Within non-spin-polarized r2SCAN+rVV10//rev-vdW-DF2 in VASP, the reaction Ru(dmbd)* + O* → Ru(CH3C(CH)C(CH2)CH3)* + OH* on Ru(10-11) (dmbd: 2,3-dimethylbutadiene) (remark: the same calculation in rev-vdW-DF2 missed its lab check; these minima needn't be the lowest) is found to have a forward Eb with the local minimum just ahead of the TS on the path as initial state of 1.176 eV and a reverse Ea from the product-side minimum next to the TS of 0.419 eV.